Computed values

At the HSE06-D3(BJ)//r2SCAN+rVV10 level, the etch step *AlF + *N + HF(g) + HF(g) → *AlF-F + *N-H + HF(g) (HF splitting its H-F bond over AlF and N, with a second HF as the proton's relay) on AlN(0001), with three F for every four top Al atoms (at a site with one N that starts bonded to Al at 1.91, Al at 1.93, Al at 1.94 and Al at 1.95 Å, 1.00 nm² cell) (remark: one edge is a state of the slab's back; other bonds change too; the polar slab has an unscreened field) shows a computed HOMO–LUMO gap of the thin slab after the step (including surface states, any gaseous product removed) of 3.89 eV, a highest occupied energy level of the slab relative to vacuum after the reaction step and removal of any gaseous product of -8.58 eV and a lowest unoccupied orbital energy ε<sub>LUMO</sub> of the slab relative to E<sub>vac</sub> (post-step, any volatile product removed) of -4.69 eV.
According to r²SCAN, the Hf<sub>Si</sub>-v<sub>N</sub> complex in beta-trisilicon tetranitride (No. 176) (charge q = +3, host site N (CN 3, d(N–Si) = 1.73 Å)) (remark: such values missed their lab check) has a ΔE<sub>B</sub>(N 1s) w.r.t. perfect bulk (initial-state approx., 1 atom, 3.5 Å from defect center) of 2.24 eV, a ΔE<sub>B</sub>(N 1s) w.r.t. perfect bulk (initial-state approx., 1 atom, 4.9 Å from defect center) of 2.09 eV and a ΔE<sub>B</sub>(N 1s) w.r.t. perfect bulk (initial-state approx., 1 atom, 5.2 Å from defect center) of 2.22 eV.
At the rev-vdW-DF2 level, atomic iodine adlayer on the θ-CuAl<sub>2</sub>(101) surface with Al/Cu termination (lateral cell area: 1.41 nm²) shows an eΦ at an adsorbate coverage of 4.3 per nm² of 4.58 eV, a mean atoms-in-molecules (Bader) net charge per adsorbate at 4.3 per square nanometre of -0.55 e, an eΦ at an adsorbate coverage of 5.0 per nm² of 4.64 eV, a mean atoms-in-molecules (Bader) net charge per adsorbate at 5.0 per square nanometre of -0.56 e, an eΦ at an adsorbate coverage of 6.4 per nm² of 4.66 eV and a mean atoms-in-molecules (Bader) net charge per adsorbate at 6.4 per square nanometre of -0.56 e.
According to HISS, a Mo vacancy near the interface of a-HfO<sub>2</sub> on single-layer MoS<sub>2</sub> (3.0 Å into the monolayer MoS2 from interface 1, at a site bonded to 6 S, Fermi level at the VBM of monolayer MoS2, against bcc Mo) (remark: one site in one model; includes a wider rearrangement of the stack; not converged with the cell's size; a hybrid's energy for a metal is a doubtful reference; not checked against measurements) has a formation energy for a defect charge of +4 of 4.16 eV and a formation energy for a defect charge of +2 of 4.87 eV.